At the r2SCAN-D4//ωB97X-D3(BJ) level, the gas-phase dissociative electron attachment e⁻ + Ru(allyl)2(cod) → Ru(allyl)(cod)⁻ + allyl (cod: 1,5-cyclooctadiene) (remark: not checked against measurements) shows a 0 K thermochemical threshold energy of 0.95 eV.